Computed values

- clean Si(001)-2x1 with its in-plane lattice constant changed by +3.0%, reaction As (adatom) + Si (top layer) → As (top layer) + Si (adatom) (incorporation of an adatom), 2.51 nm² cell: rev-vdW-DF2//r²SCAN+rVV10 (remark: not checked against measurements; a bare dimer is flat rather than buckled in some state; on this stretched face a flat dimer may be lower) incorporation energy (negative if favourable) -0.26 eV
- GaN(11-20) surface without adsorbates, reaction Mg (adatom) + Ga (top layer) → Mg (top layer) + Ga (adatom) (incorporation of an adatom), 1.14 nm² cell: RPBE//r²SCAN+rVV10 (remark: not checked against measurements) incorporation energy (negative if favourable) -0.87 eV
- clean Si(001)-2x1 with its in-plane lattice constant changed by +3.0%, reaction Sn (adatom) + Si (top layer) → Sn (top layer) + Si (adatom) (incorporation of an adatom), 2.51 nm² cell: RPBE//r²SCAN+rVV10 (remark: not checked against measurements; includes a rearrangement of the surface) incorporation energy (negative if favourable) 0.20 eV
- clean Si(001)-2×1, reaction Pb (adatom) + Si (top layer) → Pb (top layer) + Si (adatom) (incorporation of an adatom), 2.36 nm² cell: HSE06-D3(BJ)//r²SCAN+rVV10 (remark: not checked against measurements) incorporation energy (negative if favourable) 0.33 eV
- clean Si(001)-2×1, strained by +1.5% in its plane, reaction Te (adatom) + Si (top layer) → Te (top layer) + Si (adatom) (incorporation of an adatom), 2.44 nm² cell: r²SCAN+rVV10 (remark: not checked against measurements; includes a change in the dimers' buckling and spins) incorporation energy (negative if favourable) 0.44 eV